{"formula": "Au₂Cs₃I", "sg": "P4/mmm, #123", "xc": "HSE", "calculated band gap [eV]": 1.98}
{"formula": "Ti4PtZn", "sg": "Cmmm", "case": "on the lattice of Hf4PtZn", "xc": "HSE", "calculated band gap [eV]": 0.00}
{"formula": "WTiN₂", "sg": "Pmm2, #25", "xc": "HSE", "calculated band gap [eV]": 0.00}
{"formula": "PbMgLi₂Se₄", "sg": "I4̄, #82", "xc": "HSE", "calculated band gap [eV]": 1.91}
{"formula": "Na₂FrAsS₄", "sg": "I4̄2m, #121", "xc": "M06-SX", "calculated band gap [eV]": 3.53}
{"formula": "ordered Si₀.₅Ge₀.₅", "sg": "Pmma, #51", "experimental value": "Si0.5Ge0.5 (alloy, amorphous): optical gap = 1.43 eV (film, hydrogenated a-Si,Ge:H, about 50 at.% Ge, magnetron sputtered, Tauc plot)", "xc": "GGA-PBEsol", "calculated band gap [eV]": 0.27}
{"formula": "MnTi₃Ba₂As₄O₂", "sg": "Fmmm, #69", "xc": "GGA-PBEsol", "calculated band gap [eV]": 0.00}
{"formula": "BAl3Sb4", "sg": "R3m", "xc": "GGA-PBEsol", "calculated band gap [eV]": 0.00}
{"formula": "Ni₅Mo", "sg": "Cmmm, #65", "case": "under an applied pressure of 4 GPa", "xc": "GGA-PBEsol", "calculated band gap [eV]": 0.00}
{"formula": "Ge₂SSeTe₂", "sg": "P3m1, #156", "xc": "r2SCAN+D3(BJ)", "calculated band gap [eV]": 0.00}
{"formula": "Al₅Ag₂", "sg": "C2/m, #12", "xc": "HISS", "calculated band gap [eV]": 0.00}
{"formula": "Sn3S5Se", "sg": "R3", "xc": "LDA", "calculated band gap [eV]": 0.89}
{"formula": "InAlY₂Br₈", "sg": "P1̄, #2", "xc": "HSE", "calculated band gap [eV]": 2.48}
{"formula": "NaK₃S₄O₁₀", "sg": "Pm, #6", "xc": "r²SCAN", "calculated band gap [eV]": 3.70}
{"formula": "ordered MgS₀.₈Se₀.₂", "sg": "R3m, #160", "xc": "HSE", "calculated band gap [eV]": 3.75}
{"formula": "RuAsTe", "sg": "P2₁/c, #14", "xc": "HSE", "calculated band gap [eV]": 1.64}